First-principles data

r2SCAN+rVV10 gives indium aluminum arsenide (InAl3As4) (space group I-42m) a volume of 24 Å³ per atom.
HSE06 predicts that CuGa4As3Se2 (space group I-4m2) has a volume of 23 Å³ per atom.